{"compound": "Pt3CoFe3", "space_group": "Cm", "method": "LDA", "magnetic moment [μ_B/atom]": 1.54}
{"compound": "TaCrO4", "space_group": "I41md", "system": "+2.4% isotropic strain within the (110) plane", "method": "PBEsol", "magnetic moment [μ_B/atom]": 0.50}
{"compound": "Zr2MoSnTe8", "space_group": "P2/m", "method": "r2SCAN", "magnetic moment [μ_B/atom]": 0.13}
{"compound": "MnMo", "space_group": "Cmmm", "system": "-1% [100] uniaxial strain", "method": "PBEsol", "magnetic moment [μ_B/atom]": 0.65}
{"compound": "Sn2Cu3Co3", "space_group": "Amm2", "system": "-1.5% isotropic strain within the (001) plane", "method": "PBEsol", "magnetic moment [μ_B/atom]": 0.24}
{"compound": "FeNa2O3", "space_group": "Cmc21", "method": "vdW-DF2", "magnetic moment [μ_B/atom]": 0.00}
{"compound": "MnGeN2", "space_group": "P3m1", "system": "ε_biax = +2% in the (0001) plane, all other strains zero", "method": "PBE", "remark": "not the ground state; doubtful", "magnetic moment [μ_B/atom]": 0.79}
{"compound": "Cr2Te2P", "system": "nanosheet", "method": "r2SCAN", "remark": "not the ground state", "magnetic moment [μ_B/atom]": 1.06}
{"compound": "SnPdRhCo", "space_group": "F-43m", "system": "pressure: 15 GPa", "method": "PBE", "magnetic moment [μ_B/atom]": 0.45}
{"compound": "VReS2Se2", "space_group": "P-6m2", "method": "PBEsol", "magnetic moment [μ_B/atom]": 0.14}
{"compound": "CoIr", "space_group": "R-3m", "method": "vdW-DF-cx", "remark": "not the ground state", "magnetic moment [μ_B/atom]": 0.66}
{"compound": "K2NiF4-type CoLa2O4", "method": "WC", "magnetic moment [μ_B/atom]": 0.31}
{"compound": "Bh PtCo", "system": "pressure: 2 GPa", "measured": "PtCo (tetragonal, P4/mmm) at ambient pressure: saturation moment per atom = 1.18 μB", "method": "LAK", "magnetic moment [μ_B/atom]": 1.20}
{"compound": "Cu2Sb-type Mn2Sb", "measured": "saturation moment per atom = 0.624 μB", "method": "r2SCAN", "remark": "not the ground state", "magnetic moment [μ_B/atom]": 2.53}
{"compound": "VBiAs2Cl2", "space_group": "P-6m2", "method": "rev-vdW-DF2", "magnetic moment [μ_B/atom]": 0.15}
{"compound": "L12 Pd3Fe", "measured": "saturation moment per atom = 1.1 μB (Cu3Au type, atomically ordered, low temperature)", "method": "revPBE", "magnetic moment [μ_B/atom]": 1.07}
{"compound": "CoAg3", "space_group": "Pmmm", "method": "PBEsol", "magnetic moment [μ_B/atom]": 0.41}
{"compound": "NiPdFeMn", "space_group": "P4mm", "method": "r2SCAN", "magnetic moment [μ_B/atom]": 2.03}
{"compound": "Ba2TiTaO6", "space_group": "P4/mmm", "method": "HSE06", "magnetic moment [μ_B/atom]": 0.02}
{"compound": "GaAgNiMn", "space_group": "P4mm", "method": "LAK", "magnetic moment [μ_B/atom]": 0.87}
{"compound": "NiTiGe", "space_group": "F-43m", "system": "fixed TiNiSn cell", "method": "PBEsol", "magnetic moment [μ_B/atom]": 0.00}
{"compound": "MnNi", "space_group": "Amm2", "method": "rev-vdW-DF2", "magnetic moment [μ_B/atom]": 0.00}
{"compound": "MnSb2Se4", "space_group": "C2/m", "system": "(001)-layered antiferromagnetic order", "method": "HSE03", "magnetic moment [μ_B/atom]": 0.00}
{"compound": "Co6InGe6", "space_group": "P6/mmm", "method": "PBE", "magnetic moment [μ_B/atom]": 0.00}
{"compound": "bracewellite (HCrO2)", "method": "r2SCAN+rVV10", "magnetic moment [μ_B/atom]": 0.75}
{"compound": "FePtPdNi", "space_group": "Pmmm", "system": "+2% biaxial strain in the (001) plane", "method": "PBE", "magnetic moment [μ_B/atom]": 1.17}
{"compound": "ZnCoO2", "space_group": "Cm", "method": "r2SCAN", "magnetic moment [μ_B/atom]": 0.00}
{"compound": "Co3Pt", "space_group": "Pm-3m", "method": "PBEsol", "magnetic moment [μ_B/atom]": 1.39}
{"compound": "CoCdO3", "space_group": "P4/mmm", "method": "revTPSS", "magnetic moment [μ_B/atom]": 0.47}
{"compound": "PdCo", "space_group": "P-6m2", "system": "fixed CoCu cell", "measured": "unstrained PdCo (phase not stated): saturation moment per atom = 1.16 μB", "method": "LAK", "magnetic moment [μ_B/atom]": 1.10}
{"compound": "NiCrF4", "space_group": "Cmmm", "method": "LAK", "remark": "not the ground state", "magnetic moment [μ_B/atom]": 0.67}
{"compound": "Al10Fe2Lu", "space_group": "Cmcm", "method": "PBE", "magnetic moment [μ_B/atom]": 0.00}